Hf<sub>6</sub>N<sub>2</sub>O (No. 162), neutral Hf vacancy, 27-atom host supercell / r²SCAN / electronic DOS in a window of about ±0.4 eV centered on the Fermi energy: 0.574 states/eV per atom
rocksalt HfC, Cr atom occupying a Hf lattice site, on 1 of 16 sublattice sites / mBEEF / electronic DOS in a window of about ±0.4 eV centered on the Fermi energy: 0.188 states/eV per atom / spin polarization near E<sub>F</sub>: 33.68 % / maximum local spin moment: 2.551 μB
φ-AgIn2 (I4/mcm) / r2SCAN+SOC (remark: doubtful) / electronic DOS in a window of about ±0.4 eV centered on the Fermi energy: 0.344 states/eV per atom
Y<sub>3</sub>Fe<sub>2</sub>B<sub>2</sub>N<sub>3</sub> (No. 139) / vdW-DF-C09 / electronic DOS in a window of about ±0.4 eV centered on the Fermi energy: 0.302 states/eV per atom / spin polarization near E<sub>F</sub>: -9.83 % / maximum local spin moment: 1.458 μB